cadmium telluride, complex formed by a chlorine-for-tellurium substitution and an arsenic-for-tellurium substitution, charge 0, atom: Cl with 3 Cd at 2.76 to 2.80 Å, part of the defect / HSE06 ΔSCF on r2SCAN geometries (remark: such values missed their lab check, which had only other elements) / Cl 2p core-level binding energy shift relative to substitutional Cl on the Te site in charge state +1: -0.25 eV